Calculated properties

r2SCAN meta-GGA predicts that antifluorite lithium oxide has an a-axis length of 4.564 Å, a mass density of 2.088 g/cm^3, an average nearest-neighbour interatomic distance of 1.976 Å and a minimum atomic pair distance r_min of 1.976 Å. Experimentally, it has a = 4.61 Å (fluorite) and a density of 2.013 g/cm³ (CaF2 type).
PBE+D4 predicts that the v_As× defect (site 6 of 7) in GaAl6As7 [Cm] (cell size N_atoms = 42) (remark: doubtful) has a total magnetization of the cell of 1 Bohr magnetons.
DFT (PBEsol) gives the Zr_Y defect in GdYPt2Bi2 [R3m] (sublattice concentration 1/4) (remark: doubtful) a total magnetization of the cell of 27.7 Bohr magnetons and a max. atomic spin moment m_s of 6.786 Bohr magnetons.
DFT (PBEsol) gives a (100)-oriented surface of orthorhombic palladium monosilicide (slab thickness = 5.6 Å) an average nearest-neighbour interatomic distance of 2.395 Å, a slab thickness between the outermost nuclei of 4.426 Å and a minimum atomic pair distance r_min of 2.392 Å.